Calculated properties

At the r²SCAN with the gap of HSE06, with independent particles level, LiMn3O6 [Cm] shows an Im(ñ) of the film at 248 nm of 1.12 and a thin-film refractive index (n) at λ = 248 nm of 2.85.